Calculated properties

| crystal | symmetry | case | functional | remark | result |
|---|---|---|---|---|---|
| bixbyite indium oxide | No. 206 | complex of a Mg-on-In substitution and an In vacancy, first In site 6-coordinate by O, mean 2.18 Å, second In site 6-coordinate by O, mean 2.19 Å, spin-only moments 0 μB (charge -2) and 1 μB (charge -3), charge -2 in a higher-lying local minimum | HISS | one charge is never the lowest (negative U); a lower electronic state was found; the pair isn't bound at some charges; one vibration describes it poorly; from an extrapolated curve; such values missed their lab check | Huang–Rhys factor in charge state -3, starting from the geometry of charge state -2 130 |
| alpha-Al2O3 | R-3c | interstitial Ta, net spin 1 μB at charge 0 and 2 μB at charge -1, in a metastable form at charge 0 | HISS | one charge is never the lowest (negative U); the spin is unsure; one vibration describes it poorly; such values missed their lab check | Huang–Rhys factor in charge state 0, starting from the geometry of charge state -1 47; effective vibrational energy ħΩ of the charge 0 state along the 0/-1 configuration coordinate 42 meV; effective vibrational energy ħΩ of the charge -1 state along the 0/-1 configuration coordinate 48 meV; free-to-bound emission linewidth at 0 K (hole capture in charge state -1) 0.52 eV |
| α-quartz silica | - | complex of a F-on-O substitution and an O vacancy, μ_tot(q = 0) = 1 μB, μ_tot(q = -1) = 0 μB, q = 0 in a metastable atomic configuration | HSE06 | it has rearranged away from the named sites; one vibration describes it poorly; such values missed their lab check | Huang–Rhys factor in charge state 0, starting from the geometry of charge state -1 98; effective vibrational energy ħΩ of the charge 0 state along the 0/-1 configuration coordinate 22 meV; Huang–Rhys factor in charge state -1, starting from the geometry of charge state 0 85; effective vibrational energy ħΩ of the charge -1 state along the 0/-1 configuration coordinate 36 meV; free-to-bound emission linewidth at 0 K (hole capture in charge state -1) 0.64 eV |